First-principles data

[r2SCAN+rVV10] MgWS4 [C2/c]: CBM effective mass = 0.83 m0
[GGA-PBEsol] Cl₆PdTl₂ [Fm3̄m]: CBM effective mass = 0.56 m0
[LAK] Al₂InN₄Sc [C2/m]: CBM effective mass = 0.63 m0
[AM05] BaCdO₄Sn [Pmc2₁]: CBM effective mass = 0.30 m0
[GFN1-xTB (tight binding)] B₃N₂P [I4̄m2]: CBM effective mass = 1.35 m0
[rev-vdW-DF2] PbSe₅Sr₄ [I4/m]: CBM effective mass = 0.25 m0
[LAK] Br₅ClCsLiTe [P1]: CBM effective mass = 1.59 m0
[r²SCAN] KLi₂Sb [R3̄m]: CBM effective mass = 0.25 m0